DFT results

[PET-OMat-S (machine-learned potential)] CsCl-type LiAg [Pm-3m]: G_Hill = 11.90 GPa, Young's modulus (Voigt–Reuss–Hill average) = 32.44 GPa, c11 = 43.28 GPa, c12 = 37.59 GPa, c44 = 27.51 GPa, νH = 0.363
[PBE] FeNiO3 [R-3], -1% biaxial strain in the (10-10) plane: magnetic moment per atom = 0.00 μB per atom
[PBE] monoclinic SiSI2 [C2/m, #12], uniaxially strained by +1.5% along [010]: calculated energy band gap = 0.00 eV
[r2SCAN] Co4NiGe [P-6m2]: atomic volume = 11.3 A^3/atom
[r2SCAN] rhombohedral Ca3InNiO6 [R-3c, #167]: magnetic moment per atom = 0.09 μB per atom
[PBEsol] trigonal TaW2Mo2C5 [P3m1, #156], ordered, space group P3m1, 7% unlike pairs: ΔEf = -0.24 eV atom⁻¹
[PBEsol] W3S4Se2, 2D sheet, uniaxially strained by +3% along a shortest lattice vector: calculated minimum vertical band gap = 1.688 eV
[PBE] tetragonal LaTi2TaO8 [I-4m2, #119]: ΔEf = -2.99 eV atom⁻¹
[PBE] cubic V3Al [Pm-3n, #223], ferromagnetic configuration: atomic volume = 13.9 A^3/atom
[PBEsol] Sn4C3Ge [P-4m2]: compression modulus = 102 GPa
[PBE+D3(BJ)] orthorhombic TaMo3S8 [Imm2, #44], uniaxially strained by +0.5% along [001]: longest S bond length in the first coordination shell = 2.445 Å, mean lateral strain ε_lat = -0.088 %
[GW (G0W0 from LDA)] trigonal W2S3Te [P3m1, #156]: calculated energy band gap = 1.04 eV
[PBEsol] orthorhombic LiLaVAs2 [Pmmm, #47], +3.6% (100) biaxial strain (remark: doubtful): strain energy per atom = 16.41 meV per atom
[SevenNet-l3i5 (machine-learned potential)] CuPt-ordered GaAlAs2 [R3m, #160], uniaxially strained by -2.25% along [0001]: atomic volume = 23.5 A^3/atom
[PW91] orthorhombic SiMoN2F4 [Amm2, #38] (remark: doubtful): electron effective mass m* = 2.13 mₑ
[PBEsol] GeSn4S5 [I4/mmm]: ρ_calc = 5.141 g/cc, average distance from each atom to its closest neighbor = 2.732 Å, a = 4.010 Å, lattice parameter c = 28.43 Å, ⟨d⟩ from the Ge site to its 6 NNs = 2.776 Å